Computed values

DFT (LDA) gives 1T-PtSe2 (P-3m1) (-1.5% biaxial strain in the (0001) plane) a density of states within about 0.2 eV of the Fermi energy of 0.258 states/eV per atom.
DFT-r2SCAN predicts that As2Mg3 (Pn-3m, No. 224) (+0.8% biaxial strain in the (001) plane) has a strain energy per atom of 1.064 meV per atom and a half-trace of the in-plane stress tensor (compression negative) of 0.900 GPa.
MACE-MPA-0+D3(BJ) (machine-learned potential) predicts that AlO3Y (R32, No. 155) (remark: without LO-TO splitting) has a top zone-centre optical mode of 692 cm^-1.
SevenNet-l3i5+D3(BJ) (machine-learned potential) predicts that Al6HfO12Sr (C2, No. 5) (+1.5% biaxial strain in the (001) plane) has a strain energy per atom of 1.861 meV per atom and a half-trace of the in-plane stress tensor (compression negative) of 1.513 GPa.